First-principles data

Compound  Symmetry  Case  Theory  Remark  Result
Rb2KAg3Sb2  R-3m, rhombohedral  -  r2SCANh  -  theoretical width of the largest electronic gap close to EF 1.945 eV; theoretical E_LUMO − E_HOMO 1.945 eV
Mg3Pd3Ga2  Cmcm  (110) surface, 7.7 Å film  HSE  -  theoretical bandgap energy 0.0 eV
Ag3Cu2Al3  R3m, rhombohedral  (11-20) slab, film 5.7 angstroms in thickness  HSE  doubtful: it includes the strain energy of another functional's geometry  surface formation energy 1.0 J/m2
La3PS2  C2/m  -  r²SCAN  -  V/N 26 Å³/atom